DFT (LDA) gives rs-MgO (16-f.u. supercell, 2 Mg replaced with Cd) (one quasi-random cell, stress-free, space group Fmmm, pseudocubic axes a ≤ b ≤ c) (remark: not checked against measurements) a lattice parameter a of 4.239 Å, a lattice parameter b of 4.239 Å, a c-axis lattice constant of 4.239 Å, a volume per formula unit of 19.04 Å3 and a maximum absolute deviation of the lattice angles α, β, γ from 90° of 0.2 deg. DFT-HSE06 predicts that a complex of a C atom occupying an O lattice site and a Li atom occupying a Ga lattice site in beta-gallium oxide (charge +1, spin 1/2, on the Ga site with 6 O at a mean 2.00 Å and the O site with 4 Ga at a mean 2.01 Å, about Cs symmetry, nucleus: Ga with 5 O at 1.91 to 2.00 Å, 3.41 Å from the atom with the most spin, mean of 2 alike) (remark: this charge is never the stable one) has a ⁶⁹Ga quadrupolar coupling constant CQ of 38.6 MHz, an electric field gradient asymmetry parameter of 0.15, a net spin within the atom's Voronoi cell of 0.004 electrons, a s contribution to the site's PAW-sphere spin magnetisation of 0.001 electrons, a p-orbital spin population in the atom's PAW sphere of 0.002 electrons and a d-projected spin magnetization within the atom's PAW sphere of 0.001 electrons. DFT-r2SCAN predicts that InN (P63mc) at a doping level of 2.0×10²¹ cm⁻³ (6.25% substitution of N by Te) (neutral dopant in a 3m configuration, repeated periodically, cell clamped at the dopant-free r2SCAN lattice) (remark: not checked against measurements) has an average first-shell distance around tellurium of 2.629 Å, a minimum nearest-neighbor bond length d_min of Te of 2.611 Å, a largest distance from Te to a nearest neighbor of 2.683 Å, a Te off-centering distance of 0.29 Å and a mean undoped-host bond length at the substitution site of 2.163 Å. ωB97M-V//r2SCAN+rVV10 gives the ligand transfer O* + GeF4 → O-GeF3* + F*, which hands F to a top Mo atom (originally bonded to 6 O) on MoO₃(010) (α phase, bare surface) (in-plane supercell area: 1.29 nm2) (remark: not checked against measurements; the slab may be too thin) a reactant adsorption energy before reaction (negative means binding) of -0.36 eV and a reaction energy ΔEr from the isolated reactants to the product of 0.42 eV. optB86b-vdW on r2SCAN geometries gives Irᵢ diffusion in Ta₂N (ditantalum nitride) [P3̄1m] (remark: not checked against measurements; a lower, disordered structure isn't counted) a barrier to migration parallel to the (001) plane of 1.06 eV, a barrier to long-range 3D migration of 1.99 eV and a solution energy at the highest saddle point, relative to bulk Ir of 7.39 eV. G0W0@r2SCAN + r2SCAN relaxation energies predicts that a Ru atom occupying a Ba lattice site in rhombohedral barium titanate (remark: less sure for a partly filled d or f shell; the host's gap is unsure; not converged with the cell's size; not checked against measurements) has an ε(0/+) − Ev of 2.61 eV. r2SCAN+rVV10//rev-vdW-DF2 gives the Al(CH₃)₂Cl adsorbate on the Al termination of RuAl(100) with an existing PF₃ adlayer (1.9 PF₃ nm⁻²) (periodic surface cell of 1.07 square nanometres) (remark: the same calculation in rev-vdW-DF2 missed its lab check on clean surfaces; an adsorbed state may be short-lived) an adsorption energy ΔE_ads (exothermic negative) of -2.19 eV and an E_ads − E_ads(clean surface), positive if weaker of -0.24 eV. DFT-r2SCAN gives polar orthorhombic (Pca21) ZrO₂ with Ca on 6.25% of the cation sites and W on 6.25% of the cation sites (0 GPa, one Zr₂₈Ca₂W₂O₆₄ quasirandom supercell, lowest of the unconstrained ferroelectric switching paths found, 32 formula units) (remark: not checked against measurements) a transition-state energy for polarization switching, relative to the initial polar state of 7.7 meV per formula unit. LAK ΔSCF on r2SCAN geometries gives an O atom (bonded to 4 Hf at 2.03 to 2.46 Å; 3.2 Å from the defect's centre; 4.5 Å into the amorphous HfO2 from the electrode's outer plane) at Cl on O's site (1.9 Å into the amorphous HfO2 from the electrode's outer plane) in a stack of amorphous HfO2 between Ti3AlC(001) electrodes (remark: atoms' shifts narrowly missed their lab check; one small model of the interface; the stack's own moments are left out; the oxide's binding energies are probably too high) an O 1s core-electron binding energy (CEBE) from the Fermi level, with one-line calibration to experiment of 531.20 eV. rev-vdW-DF2 predicts that CH₂N(CH₂)CH₂CH₂N adsorbed on CoSi₂(110) exposing both Co and Si atoms (remark: this method missed its lab check) has an E_form (ref. CH₄(g), NH₃(g), H₂(g)) of 3.28 eV. PBE0-D3(BJ)/SMD//B3LYP-D4 with no outer waters predicts that the binding of Br⁻ to [Pd(H₂O)₄]²⁺ in aqueous solution to form [PdBr(H₂O)₃]⁺ and H₂O (remark: the same calculation in ωB97M-V/SMD missed its lab check; the method's mean absolute error on like measurements is 10.0 log units) has a base-10 logarithm of the binding constant K at 25 °C of 17.3. PBEsol at r2SCAN's lattice gives a S antisite on the Zn site in zinc-blende ZnS (charge 0, C3v symmetry, atom: the defect's S, with 3 S as neighbours) (remark: the structure may be metastable in r2SCAN; the structure changed as it relaxed; may depend on the cell's size and k-points) an Einstein frequency along the stiffest axis (all other atoms fixed) of 242 cm⁻¹.